With r2SCAN meta-GGA, we obtain for CaAl4S7 (Pmn21) an elastic stiffness constant C11 of 51.6 GPa, an elastic stiffness constant C12 of 12.7 GPa, an elastic stiffness constant C13 of 6.4 GPa, an elastic stiffness constant C22 of 57.9 GPa, an elastic stiffness constant C23 of -0.1 GPa and an elastic stiffness constant C33 of 51.0 GPa.
With r2SCAN meta-GGA, we obtain for tetragonal La2MnPt4Sn3 (P-4m2) a Drude plasma energy ħΩ_p of 2.84 eV, an rms Fermi velocity ⟨v_F²⟩^(1/2) of 3.92 ×10⁵ m/s, a figure of merit ρ0λ of 26.2 ×10⁻¹⁶ Ω m², a minimum unscreened plasma frequency of 1.62 eV, an ωp,max of 3.28 eV and a ρλ product along the best axis of 20.5 ×10⁻¹⁶ Ω m².
Calculations on monoclinic SrLaZnRuO6 (Pc) with r2SCAN meta-GGA yield a calculated VBM–CBM gap of 1.49 eV.
With r²SCAN+rVV10, we obtain for RhTe6Br3 (R-3c) a cell volume per atom of 30.9 Å3/atom.